Computed values

tetragonal BiCuNa$_2$F$_6$ (P4/mmm) by PET-MAD-S 1.6 (machine-learned potential) -> E$_{form}$ -2.24 eV per atom
tetragonal GaTi$_3$ (I4/mmm) by PET-OMat-S (machine-learned potential) -> E$_{form}$ -0.32 eV per atom